Relaxed structures from a DFT study of a free-standing 2.94 nm thick (110) film of MoSi2 (I4/mmm); 13 atomic layers, with 5.6 O atoms/nm² adsorbed in an ordered layer on the top face

They can include metastable forms, forms that only their symmetry keeps from distorting, and reference structures, such as a clean host or a free molecule. Many lattices were held, and may come from another functional.

A film (13 Mo, 1 O and 26 Si atoms), relaxed in PBEsol:
40
Lattice="4.5187 0 0 2.2478 3.9199 0 0 0 42.2" pbc="T T F"
Si 2.287 1.327 7.545
Si 4.481 2.598 7.547
Mo 4.519 0.003 7.64
Si 1.112 0.648 9.778
Mo 3.383 1.964 9.83
Si 5.654 3.28 9.779
Mo 4.517 0.006 12.069
Si 2.262 1.317 12.051
Si 4.501 2.614 12.052
Si 1.113 0.654 14.308
Mo 3.38 1.968 14.32
Si 5.646 3.281 14.308
Mo 4.513 0.01 16.572
Si 2.262 1.324 16.567
Si 4.494 2.616 16.566
Si 1.109 0.658 18.825
Mo 3.377 1.972 18.828
Si 5.644 3.286 18.825
Mo 4.512 0.013 21.086
Si 2.261 1.327 21.083
Si 4.491 2.619 21.083
Si 1.108 0.659 23.341
Mo 3.377 1.973 23.346
Si 5.646 3.287 23.34
Mo 4.513 0.013 25.608
Si 2.263 1.327 25.598
Si 4.492 2.618 25.598
Si 1.11 0.657 27.855
Mo 3.379 1.972 27.875
Si 5.648 3.286 27.856
Mo 4.515 0.012 30.139
Si 2.26 1.323 30.11
Si 4.498 2.62 30.109
Si 1.116 0.661 32.379
Mo 3.379 1.972 32.386
Si 5.643 3.283 32.379
Si 2.292 1.343 34.635
Si 4.466 2.602 34.635
Mo 4.514 0.012 35.001
O 4.512 0.012 36.691

A film (13 Mo, 1 O and 26 Si atoms), relaxed in PBEsol:
40
Lattice="4.5187 0 0 2.2478 3.9199 0 0 0 42.2" pbc="T T F"
Si 2.284 1.332 7.57
Si 4.478 2.603 7.569
Mo 4.517 0.007 7.665
Si 1.111 0.652 9.803
Si 5.653 3.284 9.803
Mo 3.382 1.968 9.855
Mo 4.518 0.009 12.093
Si 2.263 1.321 12.076
Si 4.502 2.618 12.076
Si 1.117 0.658 14.333
Mo 3.384 1.972 14.344
Si 5.65 3.285 14.333
Mo 4.521 0.014 16.597
Si 2.269 1.328 16.592
Si 4.501 2.621 16.592
Si 1.121 0.664 18.85
Mo 3.389 1.978 18.852
Si 5.657 3.292 18.851
Mo 4.53 0.021 21.109
Si 2.279 1.336 21.11
Si 4.509 2.627 21.109
Si 1.132 0.671 23.367
Mo 3.401 1.985 23.366
Si 5.67 3.299 23.368
Mo 0.026 0.027 25.623
Si 2.294 1.342 25.625
Si 4.524 2.634 25.627
Si 1.15 0.676 27.885
Mo 3.417 1.989 27.878
Si 5.685 3.303 27.882
Mo 0.037 0.031 30.13
Si 4.538 2.638 30.133
Si 2.304 1.344 30.151
Si 1.151 0.689 32.393
Mo 3.41 1.987 32.376
Si 5.67 3.303 32.41
Mo 4.536 0.056 34.54
Si 2.285 1.195 34.648
Si 4.506 2.549 34.747
O 1.574 2.42 35.745

A film (13 Mo, 1 O and 26 Si atoms), relaxed in PBEsol:
40
Lattice="4.5187 0 0 2.2478 3.9199 0 0 0 42.2" pbc="T T F"
Si 2.236 1.305 7.584
Si 4.431 2.576 7.584
Mo 6.717 3.9 7.678
Si 1.062 0.625 9.817
Si 5.605 3.256 9.817
Mo 3.334 1.94 9.868
Si 2.214 1.292 12.088
Si 4.454 2.589 12.088
Mo 6.717 3.9 12.105
Si 1.067 0.627 14.344
Si 5.6 3.253 14.344
Mo 3.334 1.94 14.355
Si 2.218 1.294 16.602
Si 4.45 2.587 16.602
Mo 6.717 3.901 16.606
Si 1.066 0.627 18.859
Mo 3.333 1.941 18.86
Si 5.601 3.255 18.859
Si 2.218 1.296 21.116
Si 4.448 2.588 21.116
Mo 6.716 3.902 21.115
Si 1.065 0.628 23.373
Mo 3.333 1.942 23.37
Si 5.601 3.256 23.373
Si 2.217 1.296 25.63
Si 4.448 2.589 25.63
Mo 6.716 3.902 25.626
Si 1.066 0.63 27.886
Mo 3.332 1.943 27.88
Si 5.599 3.256 27.886
Si 2.213 1.296 30.143
Si 4.45 2.592 30.143
Mo 6.715 3.903 30.13
Si 1.054 0.65 32.398
Mo 3.32 1.965 32.382
Si 5.587 3.277 32.398
Mo 2.254 3.805 34.542
Si 2.3 1.145 34.664
Si 4.538 2.441 34.664
O 3.111 2.325 35.815

A film (13 Mo, 1 O and 26 Si atoms), relaxed in r2SCAN:
40
Lattice="4.5187 0 0 2.2478 3.9199 0 0 0 42.2" pbc="T T F"
Si 2.232 1.303 7.537
Si 4.435 2.579 7.537
Mo 6.717 3.901 7.618
Si 1.062 0.625 9.769
Mo 3.334 1.941 9.813
Si 5.605 3.257 9.769
Si 2.214 1.293 12.052
Si 4.453 2.59 12.052
Mo 6.717 3.901 12.06
Si 1.067 0.628 14.316
Mo 3.333 1.941 14.321
Si 5.6 3.254 14.316
Si 2.218 1.295 16.583
Si 4.449 2.588 16.583
Mo 6.716 3.901 16.585
Si 1.064 0.628 18.849
Mo 3.333 1.942 18.85
Si 5.601 3.256 18.849
Si 2.218 1.297 21.115
Si 4.447 2.588 21.115
Mo 6.716 3.902 21.115
Si 1.064 0.628 23.38
Mo 3.333 1.942 23.381
Si 5.602 3.257 23.38
Si 2.218 1.295 25.646
Si 4.448 2.587 25.646
Mo 6.717 3.901 25.646
Si 1.067 0.627 27.911
Mo 3.334 1.94 27.911
Si 5.601 3.253 27.911
Si 2.217 1.294 30.177
Si 4.45 2.587 30.177
Mo 6.717 3.9 30.171
Si 1.051 0.638 32.442
Mo 3.324 1.957 32.435
Si 5.599 3.272 32.442
Mo 2.243 3.824 34.608
Si 2.273 1.184 34.699
Si 4.518 2.485 34.699
O 3.151 2.255 35.871

A film (13 Mo, 1 O and 26 Si atoms), relaxed in PBEsol:
40
Lattice="4.5187 0 0 2.2478 3.9199 0 0 0 42.2" pbc="T T F"
Si 2.283 1.331 7.563
Si 4.477 2.602 7.562
Mo 4.515 0.007 7.658
Si 1.109 0.652 9.797
Mo 3.381 1.967 9.848
Si 5.652 3.283 9.796
Mo 4.516 0.007 12.086
Si 2.261 1.319 12.069
Si 4.501 2.616 12.069
Si 1.114 0.655 14.325
Mo 3.38 1.968 14.337
Si 5.647 3.281 14.326
Mo 4.516 0.008 16.588
Si 2.264 1.322 16.584
Si 4.496 2.615 16.584
Si 1.113 0.655 18.842
Mo 3.381 1.969 18.844
Si 5.649 3.282 18.842
Mo 4.517 0.009 21.1
Si 2.267 1.323 21.1
Si 4.497 2.615 21.1
Si 1.114 0.655 23.358
Mo 3.382 1.969 23.356
Si 5.651 3.283 23.357
Mo 4.519 0.009 25.612
Si 2.268 1.323 25.616
Si 4.499 2.615 25.614
Si 1.116 0.654 27.871
Mo 3.383 1.968 27.867
Si 5.65 3.281 27.874
Mo 4.519 0.005 30.118
Si 2.266 1.317 30.12
Si 4.501 2.612 30.139
Si 1.137 0.652 32.398
Mo 3.397 1.968 32.362
Si 5.656 3.266 32.379
Mo 2.269 3.901 34.526
Si 4.521 2.761 34.629
Si 2.3 1.408 34.736
O 5.231 1.538 35.731

A film (13 Mo, 1 O and 26 Si atoms), relaxed in r2SCAN:
40
Lattice="4.5187 0 0 2.2478 3.9199 0 0 0 42.2" pbc="T T F"
Si 2.28 1.33 7.52
Si 4.482 2.606 7.52
Mo 4.516 0.008 7.6
Si 1.109 0.652 9.752
Mo 3.381 1.968 9.795
Si 5.653 3.284 9.752
Mo 4.517 0.008 12.043
Si 2.262 1.32 12.035
Si 4.501 2.616 12.035
Si 1.115 0.655 14.299
Mo 3.381 1.968 14.304
Si 5.648 3.281 14.299
Mo 4.517 0.008 16.567
Si 2.266 1.322 16.567
Si 4.497 2.614 16.567
Si 1.113 0.654 18.832
Mo 3.382 1.968 18.832
Si 5.65 3.282 18.833
Mo 4.517 0.007 21.097
Si 2.267 1.322 21.098
Si 4.496 2.613 21.099
Si 1.113 0.652 23.365
Mo 3.382 1.967 23.363
Si 5.651 3.281 23.364
Mo 4.518 0.006 25.629
Si 2.268 1.32 25.631
Si 4.498 2.612 25.629
Si 1.115 0.65 27.895
Mo 3.383 1.965 27.894
Si 5.65 3.277 27.898
Mo 4.519 0.002 30.156
Si 2.266 1.315 30.152
Si 4.501 2.609 30.173
Si 1.136 0.65 32.441
Mo 3.397 1.966 32.41
Si 5.654 3.265 32.425
Mo 2.262 3.902 34.58
Si 4.513 2.765 34.678
Si 2.29 1.409 34.784
O 5.242 1.569 35.771
